First-principles data

TASK predicts that In replacing Hf near the interface of an amorphous HfO$_2$ layer on amorphous InGaZn$_4$O$_7$ (distance to interface 2 = 1.1 Å, in a-HfO$_2$, O coordination number 6) (remark: one site in one model; involves a charge at which the stack's own anions bond to each other; not converged with the cell's size; the same calculation in HSE06 missed its lab check) has a transition level above valence band of amorphous InGaZn4O7 (+1/-1) of 0.50 eV.

TASK predicts that interstitial carbon near the interface between amorphous Al$_2$O$_3$ and the underlying amorphous InGaZn$_4$O$_7$ (3.5 Å into the amorphous InGaZn4O7 from interface 2, bonded to 3 O at charge +4, bonded to 1 In + 2 O at charge +2) (remark: one site in one model; one charge is only metastable; the glass itself may hold the carrier; includes a wider rearrangement of the stack; not converged with the cell's size; the same calculation in HSE06 missed its lab check) has a transition level above valence band of amorphous InGaZn4O7 (+4/+3) of 2.42 eV.